- gas-phase protonolysis TS for MoF6 + N2H4 → Mo(NH2NH)F5 + HF, on the singlet surface: ωB97X-D3(BJ) length of the forming H–F bond 1.01 Å, Mayer bond order of the incipient H···F bond 0.74
- product-complex minimum on the gas-phase potential energy surface for the protolysis ZrF4 + HCl → ZrClF3 + HF, in the singlet electronic state: ωB97X-D3(BJ) H–F separation for the bond created by the reaction 0.95 Å, bond order (Mayer) of the H–F bond formed on going from reactants to products 0.89
- the product complex of the gas-phase protolysis IrF6 + HN(CH3)2 → Ir(N(CH3)2)F5 + HF, quartet: ωB97X-D3(BJ) H–F separation for the bond created by the reaction 0.95 Å, bond order (Mayer) of the H–F bond formed on going from reactants to products 0.89
- transition state for the gas-phase reaction of WF6 with Si(OOH)(OSiH3)3 to give W(OOSi(OSiH3)3)F5 and HF, singlet path; second reactant: a molecular model of a hydroperoxide; surface modeled: silica: ωB97X-D3(BJ) length of the forming H–F bond 1.05 Å, Mayer bond order of the incipient H···F bond 0.64
- gas-phase reaction HF + cyclo[OSiH2OSiH2] → HOSiH2OSiH2F, second reactant: a molecular model of a siloxane ring of two Si; surface modeled: silica: ωB97X-D3(BJ) H···F separation in the product after cleavage of this bond 2.79 Å, BO_Mayer(H–F) of the broken bond in the product 0.00, H–O internuclear separation for the product's new bond 0.96 Å, Mayer bond index for the H-O bond formed in the product 0.94, Si–F internuclear separation for the product's new bond 1.61 Å, Mayer bond index for the Si-F bond formed in the product 1.06
- the transition state of the gas-phase reaction WF6 + SiH3OH → W(OSiH3)F5 + HF, singlet path; second reactant: a molecular model of a lone silanol, in its smallest model; surface modeled: silica: ωB97X-D3(BJ) length of the forming H–F bond 1.08 Å, Mayer bond order of the incipient H···F bond 0.59
- product-complex minimum on the gas-phase potential energy surface for the protolysis InF3 + HI → InF2I + HF, in the singlet electronic state: ωB97X-D3(BJ) H–F separation for the bond created by the reaction 0.99 Å, bond order (Mayer) of the H–F bond formed on going from reactants to products 0.79
- product complex in the Hf(SiH3)F3 + HF silylation channel of the gas-phase HfF4 + SiH4 reaction, in the singlet electronic state: ωB97X-D3(BJ) H–F separation for the bond created by the reaction 0.96 Å, bond order (Mayer) of the H–F bond formed on going from reactants to products 0.84
- the transition state of the gas-phase protolysis AlF3 + HI → AlF2I + HF, singlet path: ωB97X-D3(BJ) length of the forming H–F bond 1.30 Å, Mayer bond order of the incipient H···F bond 0.28
- the transition state of the gas-phase reaction HF + Si(OCH3)(OSiH3)3 → CH3OH + SiF(OSiH3)3, singlet path; second reactant: a molecular model of a methoxy group; surface modeled: silica: ωB97X-D3(BJ) r_H–F (breaking bond) 1.35 Å, Mayer bond order of the scissile hydrogen–fluorine bond 0.26, r_Si–O (breaking bond) 1.78 Å, Mayer bond order of the scissile silicon–oxygen bond 0.81, length of the forming H–O bond 1.06 Å, Mayer bond order of the incipient H···O bond 0.67
- saddle point of the gas-phase IrF6 + CH3CH(CH3)OH → Ir(CH3CH(CH3)O)F5 + HF protolysis step, quartet path: ωB97X-D3(BJ) length of the forming H–F bond 0.94 Å, Mayer bond order of the incipient H···F bond 0.90